gas-phase negative ion formation via e⁻ + SbI3 → SbI2⁻ + I by PBE0-D3(BJ)//ωB97X-D3(BJ) (remark: not checked against measurements; a ground state's spin is unsure) → thermochemical threshold energy at 0 K -0.04 eV